Q: What does DFT-r2SCAN give for monoclinic Nd1 S6 Y3 [No. 11]?
A: The rms displacement of Nd along the a axis at 298 K is 0.083 Å, the rms vibrational amplitude of Nd in the b direction at 298 K is 0.078 Å, the rms displacement of Nd along c at 298 K is 0.086 Å, the rms displacement of Y along the a axis at 298 K is 0.090 Å, the rms vibrational amplitude of Y in the b direction at 298 K is 0.083 Å and the rms displacement of Y along c at 298 K is 0.085 Å.

Task: estimate the r²SCAN+rVV10 result for orthorhombic Co1 Cs2 S2 [No. 72] (temperature: 300 K).
Answer: grain-interior phonon thermal conductivity parallel to a at 100 nm grain size 0.77 W m-1 K-1, single-grain lattice thermal conductivity κl (b axis, 100 nm grain) 0.44 W m-1 K-1 and lattice contribution to the thermal conductivity along c within one grain of size 100 nm 1.7 W m-1 K-1